DFT results

compound & symmetry & case & functional & remark & result \\
\hline
TiCoSi & P-62m & Cd substituting for Si (next to 3 Co and 6 Ti), 1 in 9 & r2SCAN & doubtful: the average over energy may be far from the value at the Fermi level itself, and can even change the other way & density of states within about 0.4 eV of the Fermi energy 0.646 states/eV per atom \\
N$_{5}$Sc$_{6}$ & C2/m & (110) surface, 4.5 Å thick & r2SCAN & - & mean NN distance 2.053 angstrom; geometric slab thickness excluding atomic radii 3.677 angstrom; shortest interatomic distance 1.994 angstrom \\
Mn$_{4}$NbTi$_{3}$ & Pmmm & - & PET-OMat-S (machine-learned potential) & - & E$_{f}$ -0.26 eV atom⁻¹ \\
Al$_{9}$CoMoNb & P312 & zinc on the aluminum site (ZnAl) (site 3 of 4), site fraction 1/27 & mBEEF & - & density of states within about 0.4 eV of the Fermi energy 0.613 states/eV per atom \\
Cl$_{6}$Cs$_{2}$LiRh & P-3m1 & sulfur on the chlorine site (SCl), site fraction 1/18 & r2SCAN & - & total spin moment per cell 1 μ_B; max. atomic spin moment m$_{s}$ 0.475 μ_B \\
HfPdGa2 & Pnma & (100) surface, 9.8 Å film & HSE12s+SOC & doubtful: it includes the strain energy of another functional's geometry & γ$_{surf}$ 1.85 J m⁻² \\
Mg$_{2}$Rh$_{2}$Sr & P4/mbm & - & HSE06 & - & density of states within about 0.4 eV of the Fermi energy 0.265 states/eV per atom \\
Au$_{2}$Cd$_{2}$InSn & P-4m2 & - & PET-OMat-S (machine-learned potential) & - & average volume per atom 24.2 A^3/atom \\
Cd$_{5}$S$_{2}$Se$_{3}$ & I-4m2 & (100) surface, 8.5 Å thick & HSEsol & - & CBM depth below vacuum 4.12 eV \\
GaIn$_{3}$O$_{2}$Y$_{8}$ & Pm & - & PBEsol & - & density of states within about 0.4 eV of the Fermi energy 0.650 states/eV per atom; mixing energy relative to Y$_{4}$In$_{2}$O and Y$_{4}$Ga$_{2}$O in the P21/m structure -2.445 meV atom⁻¹ \\
GaZr$_{2}$ & P6$_{3}$/mmc & (10-10) surface, 4.2 Å thick & HSE06 & - & WF 3.63 eV \\
ClFeO$_{4}$W & P4/nmm & free-standing 2D crystal, 2-layer & TASK & not the ground state & max. atomic spin moment m$_{s}$ 4.207 μ_B \\